{"formula": "RbPtO₆I", "sg": "P312", "xc": "TM", "volume per atom [Å3/atom]": 16.5}